Computed values

crystal & space group & case & method & remark & result \\
\hline
SiO2 film on the Si(001) substrate in model 2 & - & Si atom (bonded to 1 H at 1.67 Å and 3 Si at 2.32 to 2.35 Å; bonded to the added H; 3.8 Å into the Si from the interface) at interstitial H (charge +1; 2.5 Å into the Si from the interface) in a stack & HSE06 hybrid DFT & one small model of the interface & intrinsic-atomic-orbital (IAO) charge of Si (ground state) 0.10 e \\
gas-phase ion-pair formation e⁻ + nPrOH → C2H5⁻ + CH2OH⁺ + e⁻ & - & parent molecule: 1-propanol & CCSD(T)//ωB97X-D3(BJ) & not checked against measurements & thermochemical threshold energy at 0 K 11.36 eV \\
Si0.5Ge0.5(100)-(2×1) slab whose dimer atoms each carry one H & - & surface Si atom (bonded to 2 Si and Ge, and to O of the adsorbate; 1.0 Å below the adsorbate-free surface's top heavy atom) beside reacted MoO2Cl2 (split into Cl2HMoO (with H from the slab, on Ge) and O (on Si)), θ = 0.82 nm⁻² & PBEsol ΔSCF on r2SCAN+rVV10 geometries & its lab check passed, but had no case like this; one random arrangement of the alloy; other products may be lower & core-level Si 2p3/2 binding energy (from the vacuum level of the adsorbate-free surface, calibrated to one measured line) 104.68 eV; core-level Si 2p3/2 binding-energy shift (relative to the substrate's own line) 0.60 eV \\
bare Ge(100) p(2×2) surface with tilted dimers & - & O atom (bonded to H and C, and to Ge of the surface) of intact adsorbed MeOH, θ = 0.78 nm⁻² & HSE06 ΔSCF on r2SCAN+rVV10 geometries & less sure, as electrons probably drifted into a level that the hole pulls down & core-level O 1s binding energy (from the vacuum level of the adsorbate-free surface, calibrated to one measured line) 538.94 eV \\
Mg2Cu & Fddd & a < b < c axis setting & RPBE & not checked against measurements & product ρλ of resistivity and mean free path (constant mean free path, along a) 11.8 ×10⁻¹⁶ Ω m²; product ρλ of resistivity and mean free path (constant mean free path, along b) 13.0 ×10⁻¹⁶ Ω m²; product ρλ of resistivity and mean free path (constant mean free path, along c) 15.9 ×10⁻¹⁶ Ω m²; product ρλ of resistivity and mean free path (constant mean free path, averaged over directions) 13.3 ×10⁻¹⁶ Ω m² \\
pair of neutral Ar and Kr atoms in vacuum & - & state: lowest found, ratio: interaction energy / unscreened nuclear repulsion energy & scalar-relativistic r2SCAN & this method missed its lab check on noble gases' repulsion below 80 eV & screening function (0.5 Å apart) 0.0668; screening function (0.6 Å apart) 0.0456; screening function (0.7 Å apart) 0.0333; screening function (0.8 Å apart) 0.0252; screening function (0.9 Å apart) 0.0193; screening function (1 Å apart) 0.0146 \\
Co(C2H8N2)(H2O)4³⁺ (aq) & - & octahedral, singlet, ligand bound by 2 amine N; ligand, in any protonation state: ethylenediamine & ωB97M-V/SMD//B3LYP-D4 with no outer waters & - & intrinsic atomic orbital charge on Co 1.41 e; intrinsic atomic orbital charge on the ethylenediamine ligand 0.76 e; mean intrinsic atomic orbital charge per water ligand 0.21 e; intrinsic atomic orbital charge on the most positive H 0.456 e \\
ferroelectric LiTaO3 & R3c & Sb at the Ta position (Sb_Ta) & DD-RSH-CAM & - & lowest stable charge -2 e \\
gas-phase reaction SiMe3(NHSiMe3) + NH3 → SiMe3(NH2) + SiMe3(NH2) & - & - & transition-state theory on ωB97M(2)//PBE0-D3(BJ) & not checked against measurements; the barrier from the reactants' complex may be much higher & log10 of the rate per molecule in s⁻¹ under 100 Pa of the co-reactant (200 °C) -17.0; log10 of the rate per molecule in s⁻¹ under 100 Pa of the co-reactant (300 °C) -13.7; log10 of the rate per molecule in s⁻¹ under 100 Pa of the co-reactant (400 °C) -11.4 \\
amorphous InGaZnO4 of low density (5.53 g/cm³) & - & H atom (of a hydroxyl; nearest O at 0.965 and 2.54 Å; its O has In at 2.19 Å (which has 6 O), In at 2.20 Å (6 O)) at interstitial H (charge +1; as a hydroxyl; nearest metals In at 2.7 Å, In at 2.7 Å, Ga at 2.9 Å, In at 3.6 Å and Ga at 4.0 Å) & LAK on r2SCAN geometries & such values missed their lab check, which had only other elements; a learned potential made the glass & quadrupole coupling C_Q of ²H 0.308 MHz; field-gradient asymmetry η 0.04 \\
Pt2CuIn & P4/mmm & - & r2SCAN (VASP) & not checked against measurements & Fermi surface area summed over both spins 19.3 Å⁻²; mean Fermi velocity 8.22 ×10⁵ m/s; density of states at the Fermi level 0.246 states/(eV atom) \\
W & Im-3m & O interstitial defect (O_i) & r2SCAN + defect scattering theory & spin-orbit coupling would change it & residual resistivity in the dilute limit 7.03 μΩ cm per at.% \\